{"compound": "scandium trialuminide", "space_group": "Pm-3m", "system": "V_Sc–Br complex", "method": "DFT-r2SCAN", "remark": "not checked against measurements", "base-10 logarithm of the number of vacancies per host atom needed to bind half of the bromine atoms at 100 °C": -31.7, "base-10 logarithm of the number of vacancies per host atom needed to bind half of the bromine atoms at 400 °C": -17.4, "base-10 logarithm of the number of vacancies per host atom needed to bind half of the bromine atoms at 800 °C": -10.8}